First-principles data

According to DFT (PBEsol), the band of the C-C stretch of CH3 bonded to C (mixed with the C-C stretch of CH2 bonded to C and Si; one mode per cell) at the reacting site after the step O-H* + Si(nPr)Cl3 → O-Si(nPr)Cl2* + HCl on α-cristobalite SiO2(101) with 4.9 single silanols per nm² (1.6 nm² cell) (remark: such values missed their lab check in r2SCAN+rVV10; the product may have lower forms) has a harmonic wavenumber of 1033 cm-1.